Boltzmann equation in r2SCAN+rVV10 predicts that ZrTeSe (P21/m) (temperature: 300) (remark: relaxed again to a c axis 8% shorter than its try's) has a mean relative spectral width of the phonon modes at room temperature from Boltzmann transport theory at the r²SCAN level of 1.76 % and an off-diagonal fraction κOD/κL at room temperature (BTE, r2SCAN) of 1.36 %.

Boltzmann equation in r2SCAN predicts that orthorhombic Ti4Al2CO (No. 51) (temperature: 300, grain: 20) has a mean relative spectral width of the phonon modes at room temperature from Boltzmann transport theory at the r²SCAN level of 0.48 % and an off-diagonal fraction κOD/κL at room temperature (BTE, r2SCAN) of 1.18 %.

Boltzmann equation in r2SCAN gives monoclinic Tl3BS3 (No. 11) a mean relative spectral width of the phonon modes at room temperature from Boltzmann transport theory at the r²SCAN level of 17.43 %.

Boltzmann equation in r2SCAN+rVV10 gives orthorhombic Hg2ZnSe3 (No. 44) (temperature: 300) a mean relative spectral width of the phonon modes at room temperature from Boltzmann transport theory at the r²SCAN level of 7.24 % and an off-diagonal fraction κOD/κL at room temperature (BTE, r2SCAN) of 15.24 %.

Boltzmann equation in r2SCAN predicts that cubic Ca3Ge3V2O12 (No. 230) has a mean relative spectral width of the phonon modes at room temperature from Boltzmann transport theory at the r²SCAN level of 1.80 %.

Boltzmann equation in r2SCAN gives tetragonal LaBiSe (No. 129) (temperature: 300, grain: 20) a mean relative spectral width of the phonon modes at room temperature from Boltzmann transport theory at the r²SCAN level of 1.41 % and an off-diagonal fraction κOD/κL at room temperature (BTE, r2SCAN) of 2.93 %.

Boltzmann equation in r2SCAN+rVV10 predicts that cubic ordered In0.125Ga0.875Bi (No. 216) has a mean relative spectral width of the phonon modes at room temperature from Boltzmann transport theory at the r²SCAN level of 0.69 %.

Boltzmann equation in r2SCAN predicts that orthorhombic CuGeAsTe (No. 29) (temperature: 300) has a mean relative spectral width of the phonon modes at room temperature from Boltzmann transport theory at the r²SCAN level of 1.06 % and an off-diagonal fraction κOD/κL at room temperature (BTE, r2SCAN) of 1.44 %.

Boltzmann equation in r2SCAN predicts that Na2ZnBr4 (Pnma) has a mean relative spectral width of the phonon modes at room temperature from Boltzmann transport theory at the r²SCAN level of 7.56 %.

Boltzmann equation in r2SCAN predicts that tetragonal Ba2LaAgF8 (No. 139) has a mean relative spectral width of the phonon modes at room temperature from Boltzmann transport theory at the r²SCAN level of 16.40 %.

Boltzmann equation in r2SCAN+rVV10 predicts that tetragonal Tl2HgSnSe4 (No. 121) has a mean relative spectral width of the phonon modes at room temperature from Boltzmann transport theory at the r²SCAN level of 11.85 %.

Boltzmann equation in r2SCAN+rVV10 gives tetragonal HgIn4Te3 (No. 121) (temperature: 300) a mean relative spectral width of the phonon modes at room temperature from Boltzmann transport theory at the r²SCAN level of 6.83 % and an off-diagonal fraction κOD/κL at room temperature (BTE, r2SCAN) of 26.81 %.

Boltzmann equation in r2SCAN predicts that AgHg2GaSe4 (I-42m) has a mean relative spectral width of the phonon modes at room temperature from Boltzmann transport theory at the r²SCAN level of 8.96 %.

Boltzmann equation in r2SCAN predicts that kesterite Cu2ZnSnSe4 (I-4) (temperature: 300) has a mean relative spectral width of the phonon modes at room temperature from Boltzmann transport theory at the r²SCAN level of 2.54 % and an off-diagonal fraction κOD/κL at room temperature (BTE, r2SCAN) of 1.87 %.

Boltzmann equation in r2SCAN+rVV10 predicts that trigonal LuGaBr (No. 164) has a mean relative spectral width of the phonon modes at room temperature from Boltzmann transport theory at the r²SCAN level of 1.08 %.

Boltzmann equation in r2SCAN gives orthorhombic LaGeH (No. 62) (temperature: 300) a mean relative spectral width of the phonon modes at room temperature from Boltzmann transport theory at the r²SCAN level of 1.09 % and an off-diagonal fraction κOD/κL at room temperature (BTE, r2SCAN) of 1.04 %.